When ordered NiBr$_{1.25}$Cl$_{0.75}$ (P1, no. 1) is calculated with r²SCAN (remark: doubtful: it includes the strain energy of another functional's geometry), the mixing enthalpy with respect to P21/c NiCl$_{2}$ and P21/c NiBr$_{2}$ is 1.957 meV per atom.